| formula | space group | case | method | result |
|---|---|---|---|---|
| Sc2InGaN4 | Pm | - | hybrid DFT (HSE06) | enthalpy of formation -0.99 eV per atom |
| InGaAlVAs4 | Pm | +2.4% uniaxial strain along [100], other dimensions held | r2SCAN+D3(BJ) | net spin moment 0.25 Bohr magnetons per atom |